First-principles data

Sr4MgIn3 (R-3m) by hybrid DFT (HSE06) -> computed bandgap energy 0.00 eV
BaRhGe3 (I4mm), (100) surface, 6.8 Å film by hybrid DFT (HSE06) -> computed bandgap energy 0.00 eV
Bi₃SbS₆, slab cut parallel to the (110) plane, about 8 Å thick (on the ordered crystal's own axes) by hybrid DFT (HSE06) -> computed bandgap energy 1.29 eV
HgSe (Pmn21), (100) surface, 7.9 Å film by DFT (r2SCAN) (remark: doubtful: a label or description may not fit the structure that was computed) -> computed bandgap energy 0.68 eV [lab value: bulk HgSe (F-43m): band gap 0.0 eV (zero-gap material)]
Ga₅CuPd₆ (No. 10), (001)-oriented surface, 6.1 Å film by hybrid DFT (HSE06) -> computed bandgap energy 0.00 eV
Ni₂BaSi, slab cut parallel to the (100) plane, about 10 Å thick, with Sr for the outermost Ba by optB88-vdW -> computed bandgap energy 0.00 eV
ordered CdS₀.₄Se₀.₆ (No. 44) by HSEsol -> computed bandgap energy 1.47 eV
BaSrMgIn (F-43m) by DFT-PBEsol -> computed bandgap energy 0.00 eV